Relaxed structures from a DFT study of In on Al's site at the Al core of the 90° Shockley partial in AlAs (F-43m)

They can include metastable forms and reference structures, such as a clean host or a free molecule. Learned potentials proposed many of the starting structures, and made any amorphous part.

The defect in the dipole's cell (Al287As288In, charge -2), relaxed in r2SCAN:
576
Lattice="19.6482 -19.728 0.0167 22.0094 19.728 -0.0284 0 0 16.0645" pbc="T T T"
Al 22.723 -16.021 0.018
As 22.628 -13.559 0.013
Al 18 -12.736 0.012
Al 24.918 -12.694 0.008
As 10.989 -10.266 0.017
As 17.978 -10.27 0.01
As 24.896 -10.246 0.009
Al 20.302 -9.448 0.012
Al 27.207 -9.443 0.003
As 20.346 -6.985 0.014
As 27.23 -6.992 0.014
Al 22.668 -6.154 0.016
Al 29.542 -6.204 0.032
Al 8.604 -6.135 0.015
Al 15.719 -6.148 0.005
As 8.507 -3.681 0.019
As 15.855 -3.691 0.002
As 22.806 -3.692 0.018
As 29.603 -3.745 0.029
Al 3.808 -2.863 0.01
Al 18.219 -2.869 0.015
Al 25.137 -2.859 0.021
As 18.593 -0.427 0.011
Al 1.084 0.416 0.018
Al 20.919 0.42 0.017
As 35.466 2.824 -0.012
As 21.199 2.875 0.012
As 14.406 3.021 -0.004
Al 23.532 3.708 0.017
Al 16.691 3.759 0.012
As 30.648 6.128 0.015
As 16.756 6.2 0.013
As 23.637 6.17 0.01
Al 12.158 6.996 -0.01
Al 19.051 7.006 0.008
Al 25.969 6.982 0.015
Al 32.987 6.968 -0.004
As 12.149 9.434 0.003
As 25.998 9.449 0.003
As 19.066 9.457 0.006
Al 14.463 10.199 0.013
Al 21.365 10.286 -0.001
Al 28.325 10.273 0.008
As 14.444 12.63 0.031
As 21.32 12.745 -0.011
As 28.293 12.739 -0.008
Al 16.721 13.484 -0.02
Al 23.626 13.569 -0.013
As 23.508 16.028 -0.026
As 3.421 -0.417 0.08
Al 7.915 0.402 0.074
Al 30.637 3.644 0.062
Al 31.93 -3.029 0.164
Al 13.964 0.624 0.261
As 32.483 -0.623 0.552
Al 11.657 0.618 1.408
As 34.781 -0.626 1.69
As 12.266 -3.591 1.874
As 10.968 2.946 1.943
As 16.962 -16.852 2.011
Al 19.272 -16.019 2.02
As 19.168 -13.559 2.018
As 26.061 -13.518 2
Al 14.47 -12.771 2.018
Al 21.48 -12.733 2.02
As 14.476 -10.284 2.013
As 21.454 -10.273 2.018
As 28.329 -10.259 2.012
Al 16.811 -9.451 2.02
Al 30.642 -9.498 2.024
Al 9.828 -9.407 2.033
Al 23.762 -9.436 2.021
As 30.63 -7.068 2.038
As 16.861 -6.979 2.025
As 23.802 -6.98 2.022
As 9.841 -6.911 2.021
Al 19.201 -6.158 2.024
Al 26.114 -6.156 2.024
Al 12.195 -6.072 1.959
As 5.025 -3.671 2.026
As 19.345 -3.696 2.031
As 26.229 -3.7 2.029
Al 35.138 -3.052 1.981
Al 21.693 -2.856 2.028
Al 14.707 -2.818 1.993
As 22.063 -0.408 2.017
As 28.865 -0.442 2.024
Al 17.546 0.407 2.042
Al 24.439 0.417 2.003
Al 39.293 0.418 1.983
As 4.222 2.876 2.004
As 17.771 2.868 2.018
As 24.705 2.875 2.012
Al 34.17 3.567 2.001
Al 20.074 3.705 2.022
Al 27.078 3.662 2.032
Al 6.487 3.761 1.97
Al 13.236 3.803 1.982
As 27.145 6.141 2.016
As 34.147 6.076 1.992
As 13.295 6.238 2.014
As 20.179 6.165 2.016
Al 8.707 7.032 1.975
Al 15.605 6.99 2.02
Al 22.49 6.999 2.017
Al 29.491 6.953 2.043
As 15.611 9.431 2.03
As 29.514 9.444 2.015
As 22.521 9.462 2.008
Al 17.904 10.259 2.013
Al 24.838 10.289 2.008
As 17.861 12.711 2.008
As 24.806 12.755 1.998
Al 20.148 13.554 1.996
Al 27.127 13.592 2.002
As 20.029 16.009 1.981
Al 22.313 16.851 1.98
As 21.974 19.305 1.987
Al 32.945 -6.351 2.071
Al 28.551 -2.895 2.053
Al 7.35 -2.791 2.06
As 15.27 -0.421 2.065
Al 4.62 0.427 2.066
As 31.749 2.802 2.088
As 32.916 -3.952 2.154
As 6.99 -0.345 2.198
Al 31.154 0.392 2.307
As 11.811 -0.391 3.707
Al 11.205 -2.762 3.935
As 38.073 -0.419 3.923
Al 35.603 0.337 3.883
As 20.436 -16.848 4.024
Al 22.737 -16.016 4.031
As 15.662 -13.592 4.019
As 22.63 -13.558 4.027
Al 17.987 -12.752 4.024
Al 24.929 -12.724 4.023
As 10.991 -10.286 4.031
As 17.977 -10.285 4.022
As 24.896 -10.269 4.026
Al 20.3 -9.454 4.025
Al 13.314 -9.414 4.014
Al 27.199 -9.449 4.024
As 20.352 -6.993 4.026
As 27.214 -7.005 4.034
As 13.34 -6.922 3.997
Al 22.672 -6.151 4.029
Al 29.521 -6.215 4.045
Al 15.699 -6.128 4.03
Al 8.684 -6.009 4.031
As 36.264 -3.76 4.034
As 15.806 -3.66 4.041
As 22.817 -3.694 4.03
As 8.714 -3.489 4.037
Al 3.784 -2.871 4.022
Al 18.192 -2.855 4.031
Al 25.147 -2.854 4.048
As 3.426 -0.42 4.024
As 25.51 -0.411 4.037
Al 1.105 0.422 4.002
Al 14.106 0.392 4.048
Al 20.926 0.419 4.036
As 35.41 2.81 3.99
As 14.326 2.866 3.974
As 21.215 2.875 4.022
As 7.563 3.019 4.004
Al 16.625 3.686 4.016
Al 23.549 3.705 4.021
Al 37.748 3.663 3.981
Al 9.863 3.796 3.968
As 16.723 6.145 4.025
As 9.854 6.24 3.972
As 23.652 6.174 4.017
Al 32.987 6.943 4.013
Al 12.153 7.027 4.016
Al 19.025 6.973 4.021
Al 25.984 6.997 4.018
As 19.051 9.43 4.016
As 12.146 9.461 4.023
As 26.023 9.473 4.011
Al 14.462 10.216 4.046
Al 21.352 10.271 4.014
Al 28.355 10.316 4.016
As 21.31 12.73 4.004
As 28.36 12.806 4.003
Al 16.707 13.516 4.021
Al 23.614 13.559 4.002
As 23.491 16.017 3.989
Al 18.859 16.868 3.976
As 29.559 -3.784 4.07
Al 31.839 -2.962 4.13
As 32.282 -0.621 4.11
As 18.584 -0.413 4.083
As 28.221 2.832 4.059
Al 30.62 3.597 4.125
As 30.649 6.095 4.067
As 14.44 12.645 4.074
Al 27.893 0.359 4.151
Al 8.043 0.618 4.271
Al 10.364 0.604 5.386
Al 39.272 0.407 5.928
As 16.941 -16.86 6.019
Al 19.259 -16.029 6.027
As 19.16 -13.566 6.033
As 26.062 -13.516 6.044
Al 14.491 -12.752 6.026
Al 21.473 -12.738 6.034
As 14.486 -10.276 6.015
As 21.448 -10.276 6.035
As 28.339 -10.263 6.028
Al 16.819 -9.451 6.028
Al 30.646 -9.477 6.045
Al 9.828 -9.412 6.036
Al 23.757 -9.436 6.03
As 16.868 -6.986 6.024
As 23.797 -6.981 6.038
As 9.841 -6.915 6.034
Al 19.204 -6.164 6.03
Al 26.109 -6.152 6.041
Al 12.19 -6.07 6.022
As 5.006 -3.7 6.019
As 19.343 -3.707 6.027
As 12.252 -3.58 6.025
Al 21.684 -2.866 6.03
Al 35.122 -2.908 6.039
Al 7.319 -2.806 6.026
As 34.863 -0.458 6.035
As 22.036 -0.42 6.032
Al 24.361 0.425 6.022
As 4.215 2.881 6.027
As 10.977 2.937 5.951
As 17.75 2.863 6.027
As 24.683 2.882 6.034
Al 34.227 3.63 6.034
Al 13.266 3.73 5.989
Al 20.067 3.691 6.025
Al 27.045 3.698 6.042
Al 6.487 3.763 6.035
As 34.179 6.117 6.019
As 13.288 6.182 6.008
As 20.174 6.155 6.027
As 27.131 6.168 6.033
Al 8.715 7.02 5.991
Al 15.593 6.972 6.033
Al 22.488 6.987 6.023
As 15.608 9.416 6.048
As 22.518 9.451 6.019
As 29.51 9.456 6.029
Al 17.904 10.243 6.024
Al 24.835 10.276 6.017
As 17.869 12.692 6.015
As 24.799 12.739 6.006
Al 20.149 13.558 6.008
Al 27.118 13.571 6.004
As 20.028 16.018 5.985
Al 22.314 16.858 5.993
As 21.988 19.316 5.975
As 30.64 -7.042 6.054
Al 32.94 -6.263 6.093
As 32.904 -3.836 6.147
As 26.232 -3.705 6.055
Al 14.669 -2.798 6.068
Al 28.531 -2.805 6.064
As 29.123 -0.452 6.088
As 6.746 -0.406 6.101
Al 4.472 0.418 6.061
Al 17.394 0.414 6.078
As 31.896 2.758 6.136
Al 29.478 6.969 6.052
As 15.013 -0.354 6.185
Al 32.435 0.312 6.294
As 10.213 -0.415 7.676
Al 10.836 -2.797 7.936
Al 27.792 0.371 7.912
Al 36.001 0.404 7.944
As 20.425 -16.853 8.037
Al 22.723 -16.02 8.044
As 15.676 -13.559 8.04
As 22.627 -13.558 8.042
Al 17.999 -12.735 8.043
Al 24.916 -12.692 8.036
As 10.983 -10.283 8.048
As 17.976 -10.271 8.042
As 24.894 -10.244 8.039
Al 13.32 -9.449 8.025
Al 20.299 -9.449 8.043
Al 27.205 -9.441 8.032
As 13.37 -6.976 8.001
As 20.339 -6.988 8.046
As 27.226 -6.994 8.046
Al 15.716 -6.155 8.034
Al 22.659 -6.156 8.044
Al 8.609 -6.132 8.044
As 36.282 -3.799 8.013
As 8.514 -3.674 8.045
As 15.852 -3.697 8.034
As 22.783 -3.699 8.048
Al 3.809 -2.864 8.035
Al 18.214 -2.874 8.039
Al 25.104 -2.855 8.035
As 18.594 -0.433 8.029
As 25.429 -0.409 8.042
As 38.299 -0.436 8.002
Al 1.091 0.417 8.037
Al 20.909 0.42 8.025
As 28.191 2.835 8.044
As 35.47 2.835 8.038
As 7.628 2.885 8.017
As 21.199 2.873 8.038
As 14.41 3.022 8.021
Al 23.532 3.708 8.038
Al 37.784 3.706 8.014
Al 9.887 3.768 7.97
Al 16.695 3.758 8.037
As 9.853 6.213 7.992
As 16.757 6.198 8.041
As 23.637 6.171 8.037
Al 32.973 6.947 8.022
Al 12.159 6.991 8.016
Al 19.053 7.003 8.036
Al 25.967 6.987 8.041
As 12.151 9.429 8.022
As 19.067 9.454 8.034
As 25.998 9.453 8.032
Al 21.367 10.283 8.026
Al 28.327 10.274 8.036
As 21.321 12.742 8.015
As 28.297 12.742 8.02
Al 16.717 13.488 8.022
Al 23.627 13.567 8.015
As 23.509 16.026 8
Al 18.882 16.828 8.007
Al 29.535 -6.201 8.06
As 29.587 -3.754 8.067
As 3.425 -0.418 8.092
Al 7.928 0.411 8.062
Al 30.594 3.579 8.092
As 30.64 6.083 8.055
Al 14.455 10.224 8.053
As 14.429 12.666 8.084
Al 31.898 -3.028 8.219
Al 13.996 0.62 8.267
As 32.404 -0.619 8.688
Al 11.67 0.596 9.355
As 34.719 -0.613 9.764
As 12.264 -3.615 9.875
As 16.978 -16.843 10.039
Al 19.286 -16.014 10.049
As 19.171 -13.556 10.049
As 26.06 -13.517 10.027
Al 14.467 -12.771 10.048
As 14.471 -10.286 10.046
As 21.45 -10.275 10.049
As 28.333 -10.268 10.035
Al 30.651 -9.517 10.046
Al 26.098 -6.172 10.049
Al 12.194 -6.09 9.974
As 26.187 -3.716 10.048
Al 35.14 -3.034 10.024
Al 14.7 -2.815 10.021
As 28.763 -0.457 9.993
Al 24.308 0.437 10.032
Al 39.353 0.433 10.008
As 4.22 2.874 10.033
As 10.972 2.914 9.968
As 17.773 2.866 10.045
Al 34.178 3.575 10.034
Al 6.482 3.764 9.997
Al 13.236 3.792 10.01
As 34.138 6.078 10.028
As 13.293 6.229 10.043
As 20.181 6.163 10.045
Al 8.71 7.024 9.993
Al 15.604 6.984 10.048
Al 22.49 6.998 10.045
As 29.511 9.44 10.045
As 22.521 9.461 10.038
Al 17.908 10.25 10.044
Al 24.838 10.289 10.038
As 17.871 12.7 10.037
As 24.807 12.754 10.027
Al 20.158 13.544 10.028
Al 27.128 13.589 10.03
As 20.046 16.001 10.011
Al 22.329 16.847 10.011
As 22.015 19.303 10.024
Al 21.482 -12.734 10.05
Al 16.807 -9.452 10.051
Al 9.824 -9.411 10.059
Al 23.757 -9.442 10.051
As 30.641 -7.089 10.051
As 16.852 -6.982 10.058
As 23.787 -6.988 10.052
As 9.837 -6.917 10.05
Al 32.935 -6.307 10.136
Al 19.191 -6.162 10.055
As 5.025 -3.674 10.053
As 19.323 -3.7 10.064
Al 21.664 -2.861 10.054
Al 28.498 -2.917 10.058
Al 7.352 -2.806 10.087
As 15.288 -0.418 10.085
As 21.973 -0.409 10.062
Al 4.614 0.425 10.075
Al 17.561 0.405 10.065
As 24.676 2.885 10.053
Al 20.075 3.702 10.05
Al 27.048 3.684 10.051
As 27.131 6.157 10.053
Al 29.483 6.948 10.065
As 15.612 9.426 10.055
As 6.983 -0.359 10.177
As 31.745 2.764 10.152
As 32.89 -3.879 10.253
Al 31.022 0.387 10.434
As 11.895 -0.476 11.604
Al 11.221 -2.8 11.946
As 38.13 -0.422 11.936
Al 35.741 0.408 11.858
Al 27.187 -9.487 12.049
Al 13.313 -9.407 12.047
As 13.334 -6.917 12.028
As 29.481 -3.918 12.048
As 36.286 -3.773 12.05
As 25.382 -0.417 12.05
Al 1.133 0.424 12.038
Al 27.694 0.407 11.978
As 14.327 2.867 12.007
As 35.449 2.854 12.017
As 7.561 3.032 12.035
Al 16.628 3.682 12.045
Al 37.787 3.695 12.009
Al 9.874 3.8 11.993
As 9.851 6.243 11.995
Al 12.155 7.02 12.046
Al 32.983 6.955 12.042
As 19.057 9.425 12.047
As 26.019 9.48 12.046
Al 21.357 10.266 12.046
Al 28.353 10.319 12.044
As 21.318 12.725 12.036
As 28.358 12.808 12.034
Al 16.722 13.501 12.048
Al 23.621 13.556 12.034
As 23.501 16.014 12.022
Al 18.881 16.851 12.002
As 20.441 -16.85 12.057
Al 22.74 -16.022 12.064
As 15.673 -13.569 12.051
As 22.628 -13.565 12.059
Al 17.999 -12.742 12.055
Al 24.926 -12.738 12.055
As 10.987 -10.278 12.062
As 17.977 -10.279 12.055
As 24.883 -10.288 12.057
Al 20.3 -9.455 12.057
As 27.183 -7.051 12.057
As 20.342 -6.994 12.058
Al 29.5 -6.333 12.059
Al 22.66 -6.159 12.058
Al 15.693 -6.123 12.063
Al 8.683 -6.011 12.062
As 15.795 -3.655 12.076
As 22.783 -3.702 12.06
As 8.716 -3.491 12.066
Al 3.793 -2.875 12.055
Al 18.181 -2.854 12.07
Al 25.104 -2.872 12.055
As 3.451 -0.421 12.057
As 18.558 -0.411 12.133
Al 14.124 0.392 12.069
Al 20.893 0.424 12.096
As 28.202 2.841 12.079
As 21.202 2.877 12.063
Al 23.531 3.716 12.059
As 16.726 6.14 12.052
As 30.641 6.105 12.098
As 23.644 6.182 12.055
Al 19.029 6.968 12.052
Al 25.975 7.006 12.054
As 12.148 9.454 12.053
Al 14.466 10.203 12.07
As 14.452 12.634 12.099
Al 30.617 3.615 12.153
Al 31.701 -3.052 12.251
Al 7.914 0.618 12.26
As 31.177 -0.633 12.759
In 10.304 0.549 13.373
As 28.899 -0.611 13.851
As 34.841 -0.483 13.89
As 16.953 -16.854 14.05
Al 35.127 -2.946 14.037
Al 39.297 0.418 13.962
As 10.995 3.025 13.997
Al 13.285 3.753 14.025
As 13.298 6.201 14.043
As 34.193 6.158 14.047
Al 8.715 7.014 14.023
As 17.881 12.688 14.044
As 24.799 12.739 14.044
Al 20.159 13.555 14.038
Al 27.118 13.569 14.039
As 20.042 16.016 14.015
Al 22.326 16.857 14.025
As 22.005 19.316 14.004
Al 19.27 -16.027 14.062
As 19.162 -13.565 14.066
As 26.061 -13.522 14.079
Al 14.508 -12.729 14.061
Al 21.475 -12.743 14.068
As 14.491 -10.256 14.051
As 21.443 -10.283 14.067
As 28.336 -10.271 14.059
Al 23.75 -9.452 14.063
Al 30.648 -9.497 14.082
Al 9.827 -9.405 14.069
Al 16.824 -9.44 14.062
As 30.639 -7.062 14.09
As 16.868 -6.977 14.058
As 23.776 -6.999 14.068
As 9.839 -6.911 14.068
Al 32.946 -6.307 14.115
Al 19.205 -6.16 14.066
Al 26.089 -6.203 14.069
Al 12.188 -6.063 14.058
As 26.161 -3.753 14.07
As 5.006 -3.702 14.056
As 19.341 -3.702 14.065
As 12.242 -3.573 14.069
Al 28.476 -3.031 14.053
Al 21.683 -2.864 14.074
Al 7.32 -2.815 14.061
Al 14.659 -2.793 14.105
As 22.033 -0.416 14.084
Al 4.465 0.414 14.111
Al 17.373 0.417 14.129
Al 24.353 0.44 14.077
As 4.213 2.876 14.064
As 17.743 2.864 14.065
As 24.675 2.891 14.07
Al 20.059 3.693 14.067
Al 27.033 3.702 14.066
Al 34.269 3.688 14.062
Al 6.485 3.758 14.077
As 20.171 6.157 14.064
As 27.129 6.17 14.066
Al 15.605 6.972 14.061
Al 22.484 6.99 14.063
Al 29.472 6.987 14.081
As 15.619 9.411 14.071
As 22.517 9.453 14.056
As 29.507 9.468 14.059
Al 17.913 10.241 14.054
Al 24.834 10.277 14.055
As 32.914 -3.874 14.169
As 6.738 -0.412 14.158
As 14.985 -0.347 14.232
As 31.94 2.83 14.161
Al 32.614 0.438 14.401
As 10.194 -0.445 15.856
Al 35.956 0.383 15.878
As 13.368 -6.957 16.043
As 36.284 -3.799 16.026
Al 10.832 -2.808 16.003
As 25.569 -0.413 16.016
As 38.268 -0.435 15.998
Al 27.96 0.415 16.02
As 28.244 2.863 16.046
Al 37.785 3.697 16.044
Al 9.883 3.793 16.01
As 9.847 6.233 16.036
Al 18.883 16.83 16.026
As 20.424 -16.853 16.076
As 15.676 -13.563 16.072
Al 13.324 -9.431 16.064
As 7.633 2.881 16.054
